Computed values

SCAN run on ZrTiO₄ (zirconium titanate) (#4), (001) slab, 5.1 Å slab (remark: doubtful: it includes the strain energy of another functional's geometry) finished: surface energy per unit area = 2.48 J/m^2
PET-OMat-S (machine-learned potential) run on BaRh2Zn2 (I4/mmm), (100) surface, 6.7 Å film finished: surface energy per unit area = 0.94 J/m^2
r2SCAN run on Ti2Nb (I4/mmm), (001) surface, 17.5 Å film finished: surface energy per unit area = 1.68 J/m^2
PBEsol run on (0001) Mg₂PdAl surface (#194), 17.2 Å slab finished: surface energy per unit area = 0.88 J/m^2
MS-B86bl run on Au4Sn2Bi3 (C2/m), (110) surface, 7.9 Å film (remark: doubtful: it includes the strain energy of another functional's geometry) finished: surface energy per unit area = 0.42 J/m^2
PBEsol run on (110) Ta₂WAl surface (#123), 7.0 Å slab finished: surface energy per unit area = 2.44 J/m^2
MS-PBEl run on TaCoNi2 (I-4m2), (100) surface, 7.2 Å film (remark: doubtful: it includes the strain energy of another functional's geometry) finished: surface energy per unit area = 3.02 J/m^2
HSE06 run on (100) CaPtH₄ surface (#71), 5.8 Å slab finished: surface energy per unit area = 0.63 J/m^2